Computed values

## Ga3Bi3TeSe5 [Cm]
HSE06 hybrid DFT results
remark: doubtful: it includes the strain energy of another functional's geometry
ΔE_mix vs. R3̄m GaBiTe₂ and R3̄m GaBiSe₂: -8.348 meV per atom

## BiGaSeTe [Cm]
HSE06 hybrid DFT results
remark: doubtful: it includes the strain energy of another functional's geometry
ΔE_mix vs. R3̄m GaBiTe₂ and R3̄m GaBiSe₂: -3.338 meV per atom